Simulation summary

With a collision-limit estimate on CCSD(T)//PBE0-D3(BJ) with Lindemann falloff, we obtain for the gas-phase reaction CHCCHCHCCH → CHCCHCCCH + H (remark: not checked against measurements) a log10 of an upper bound on the rate constant in s⁻¹ at 300 °C, in 100 Pa of N₂ of -21.7. Calculations on the gas-phase reaction CH3CHNCH3 → CH3CHNCH2 + H with a collision-limit estimate on PBE0-D3(BJ) with Lindemann falloff (remark: not checked against measurements) yield a log10 of an upper bound on the rate constant in s⁻¹ at 300 °C, in 100 Pa of N₂ of -15.1. Calculations on the gas-phase reaction WBr4 → WBr3 + Br with a collision-limit estimate on ωB97M-V//PBE0-D3(BJ) with Lindemann falloff (remark: not checked against measurements) yield a log10 of an upper bound on the rate constant in s⁻¹ at 300 °C, in 100 Pa of N₂ of -10.9. Calculations on the gas-phase reaction CH3C(CH3)NCCH → CH3C(CH2)NCCH + H with a collision-limit estimate on ωB97M-V//PBE0-D3(BJ) with Lindemann falloff (remark: not checked against measurements) yield a log10 of an upper bound on the rate constant in s⁻¹ at 300 °C, in 100 Pa of N₂ of -16.5. With a collision-limit estimate on PBE0-D3(BJ) with Lindemann falloff, we obtain for the gas-phase reaction NHCHCHNH → NHCHCNH + H (remark: not checked against measurements) a log10 of an upper bound on the rate constant in s⁻¹ at 300 °C, in 100 Pa of N₂ of -16.5. Calculations on the gas-phase reaction SiI3CH3 → CH3 + SiI3 with a collision-limit estimate on PBE0-D3(BJ) with Lindemann falloff (remark: not checked against measurements) yield a log10 of an upper bound on the rate constant in s⁻¹ at 300 °C, in 100 Pa of N₂ of -12.4. Calculations on the gas-phase reaction CH3N(CH3)CH2CHCH2 → N(CH3)2 + CH2CHCH2 with a collision-limit estimate on PBE0-D3(BJ) with Lindemann falloff (remark: not checked against measurements) yield a log10 of an upper bound on the rate constant in s⁻¹ at 300 °C, in 100 Pa of N₂ of -3.2. Calculations on the gas-phase reaction CH3CH2CH2CH3 → CH3CH2CH2 + CH3 with a collision-limit estimate on r2SCAN-D4//PBE0-D3(BJ) with Lindemann falloff (remark: not checked against measurements) yield a log10 of an upper bound on the rate constant in s⁻¹ at 300 °C, in 100 Pa of N₂ of -11.0. Calculations on the gas-phase reaction CF3CHCHC(CF3)O → CF3CHCHCO + CF3 with a collision-limit estimate on PBE0-D3(BJ) with Lindemann falloff (remark: not checked against measurements) yield a log10 of an upper bound on the rate constant in s⁻¹ at 300 °C, in 100 Pa of N₂ of -7.1. Calculations on the gas-phase reaction SiBr3I → SiBr2I + Br with a collision-limit estimate on ωB97M(2)//PBE0-D3(BJ) with Lindemann falloff (remark: not checked against measurements) yield a log10 of an upper bound on the rate constant in s⁻¹ at 300 °C, in 100 Pa of N₂ of -16.7. With a collision-limit estimate on PBE0-D3(BJ) with Lindemann falloff, we obtain for the gas-phase reaction Al(EtCp)I2 → Al(EtCp)I + I (remark: not checked against measurements) a log10 of an upper bound on the rate constant in s⁻¹ at 300 °C, in 100 Pa of N₂ of -11.1. Calculations on the gas-phase reaction MoOBr → MoBr + O with a collision-limit estimate on CCSD(T)//PBE0-D3(BJ) with Lindemann falloff (remark: not checked against measurements) yield a log10 of an upper bound on the rate constant in s⁻¹ at 300 °C, in 100 Pa of N₂ of -44.9. Calculations on the gas-phase reaction Cu(hfac)(cod) → Cu(hfac) + cod (cod: 1,5-cyclooctadiene, hfac: hexafluoroacetylacetonate) with a collision-limit estimate on ωB97M-V//PBE0-D3(BJ) with Lindemann falloff (remark: not checked against measurements) yield a log10 of an upper bound on the rate constant in s⁻¹ at 300 °C, in 100 Pa of N₂ of 3.7. Calculations on the gas-phase reaction Ru(cymene)(chd) → Ru(chd) + cymene (chd: 1,3-cyclohexadiene, cymene: p-cymene) with a collision-limit estimate on r2SCAN-D4//PBE0-D3(BJ) with Lindemann falloff (remark: not checked against measurements) yield a log10 of an upper bound on the rate constant in s⁻¹ at 300 °C, in 100 Pa of N₂ of -8.2. With a collision-limit estimate on ωB97M(2)//PBE0-D3(BJ) with Lindemann falloff, we obtain for the gas-phase reaction HfI4 → HfI3 + I (remark: not checked against measurements) a log10 of an upper bound on the rate constant in s⁻¹ at 300 °C, in 100 Pa of N₂ of -16.1. With a collision-limit estimate on ωB97M-V//PBE0-D3(BJ) with Lindemann falloff, we obtain for the gas-phase reaction AlH2(EtCp) → AlH2 + EtCp (remark: not checked against measurements) a log10 of an upper bound on the rate constant in s⁻¹ at 300 °C, in 100 Pa of N₂ of -12.6. Calculations on the gas-phase reaction HfCp2Cl2 → HfCpCl2 + Cp with a collision-limit estimate on ωB97M(2)//PBE0-D3(BJ) with Lindemann falloff (remark: not checked against measurements) yield a log10 of an upper bound on the rate constant in s⁻¹ at 300 °C, in 100 Pa of N₂ of -15.8. Calculations on the gas-phase reaction ZnCl2 → ZnCl + Cl with a collision-limit estimate on PBE0-D3(BJ) with Lindemann falloff (remark: not checked against measurements) yield a log10 of an upper bound on the rate constant in s⁻¹ at 300 °C, in 100 Pa of N₂ of -26.9. Calculations on the gas-phase reaction Mo(acac)3 → Mo(acac)2 + acac (acac: acetylacetonate) with a collision-limit estimate on ωB97M-V//PBE0-D3(BJ) with Lindemann falloff (remark: not checked against measurements) yield a log10 of an upper bound on the rate constant in s⁻¹ at 300 °C, in 100 Pa of N₂ of -14.8. With transition-state theory on PBE0-D3(BJ) with Lindemann falloff, we obtain for the gas-phase reaction Rh(acac)3 → Rh(acac)2(CH3) + CH3C(O)CHCO (acac: acetylacetonate) (remark: the same calculation in ωB97M-V missed its lab check on main-group rates; a bond opens before this saddle, over an unknown barrier) a log10 of an upper bound on the rate constant in s⁻¹ at 300 °C, in 100 Pa of N₂ of -8.0. Calculations on the gas-phase reaction ZrI3 → ZrI2 + I with a collision-limit estimate on r2SCAN-D4//PBE0-D3(BJ) with Lindemann falloff (remark: not checked against measurements; a ground state's spin is unsure) yield a log10 of an upper bound on the rate constant in s⁻¹ at 300 °C, in 100 Pa of N₂ of -18.8. Calculations on the gas-phase reaction WF6 → WF5 + F with a collision-limit estimate on r2SCAN-D4//PBE0-D3(BJ) with Lindemann falloff (remark: not checked against measurements) yield a log10 of an upper bound on the rate constant in s⁻¹ at 300 °C, in 100 Pa of N₂ of -28.7. Calculations on the gas-phase reaction Co(tmeda)Cl2 → Co(CH3N(CH2)CH2CH2N(CH3)CH3)Cl + HCl (tmeda: tetramethylethylenediamine) with transition-state theory on ωB97M-V with Lindemann falloff (remark: this method missed its lab check on main-group rates; the saddle lies below the separated products; a ground state's spin is unsure; a bond opens before this saddle, over an unknown barrier) yield a log10 of an upper bound on the rate constant in s⁻¹ at 300 °C, in 100 Pa of N₂ of -8.6. With a collision-limit estimate on r2SCAN-D4//PBE0-D3(BJ) with Lindemann falloff, we obtain for the gas-phase reaction CH3NCNCH3 → CH3NC + CH3N (remark: not checked against measurements; the products need a change of spin) a log10 of an upper bound on the rate constant in s⁻¹ at 300 °C, in 100 Pa of N₂ of -12.6. With a collision-limit estimate on PBE0-D3(BJ) with Lindemann falloff, we obtain for the gas-phase reaction AlH2(acac) → AlH(acac) + H (acac: acetylacetonate) (remark: not checked against measurements) a log10 of an upper bound on the rate constant in s⁻¹ at 300 °C, in 100 Pa of N₂ of -13.5. Calculations on the gas-phase reaction Rh(hfac)(CO)2 → Rh(CO)2 + hfac (hfac: hexafluoroacetylacetonate) with a collision-limit estimate on CCSD(T)//PBE0-D3(BJ) with Lindemann falloff (remark: not checked against measurements) yield a log10 of an upper bound on the rate constant in s⁻¹ at 300 °C, in 100 Pa of N₂ of -18.6. Calculations on the gas-phase reaction CoH(PF3)4 → CoH(PF3)3 + PF3 with a collision-limit estimate on ωB97M(2)//PBE0-D3(BJ) with Lindemann falloff (remark: not checked against measurements) yield a log10 of an upper bound on the rate constant in s⁻¹ at 300 °C, in 100 Pa of N₂ of -1.1. With a collision-limit estimate on r2SCAN-D4//PBE0-D3(BJ) with Lindemann falloff, we obtain for the gas-phase reaction SiBr2(CH3)2 → SiBr(CH3)2 + Br (remark: not checked against measurements) a log10 of an upper bound on the rate constant in s⁻¹ at 300 °C, in 100 Pa of N₂ of -18.4. Calculations on the gas-phase reaction CH3C(CH2)NCH2 → CH3CCH2 + CH2N with a collision-limit estimate on r2SCAN-D4//PBE0-D3(BJ) with Lindemann falloff (remark: not checked against measurements) yield a log10 of an upper bound on the rate constant in s⁻¹ at 300 °C, in 100 Pa of N₂ of -10.3. With a collision-limit estimate on ωB97M(2)//PBE0-D3(BJ) with Lindemann falloff, we obtain for the gas-phase reaction CH3C(CH3)C(CH3)CH3 → CH3C(CH3)CCH3 + CH3 (remark: not checked against measurements) a log10 of an upper bound on the rate constant in s⁻¹ at 300 °C, in 100 Pa of N₂ of -17.8. Calculations on the gas-phase reaction Al(iPr-amd)(C2H5)2 → Al(CH3CH(CH3)NC(CH3)NCHCH3)(C2H5)2 + CH3 (iPr-amd: N,N'-diisopropylacetamidinate) with a collision-limit estimate on ωB97M-V//PBE0-D3(BJ) with Lindemann falloff (remark: not checked against measurements) yield a log10 of an upper bound on the rate constant in s⁻¹ at 300 °C, in 100 Pa of N₂ of -9.9. With a collision-limit estimate on PBE0-D3(BJ) with Lindemann falloff, we obtain for the gas-phase reaction Ti(N(CH3)2)4 → Ti(N(CH3)2)3 + N(CH3)2 (remark: not checked against measurements) a log10 of an upper bound on the rate constant in s⁻¹ at 300 °C, in 100 Pa of N₂ of -9.0.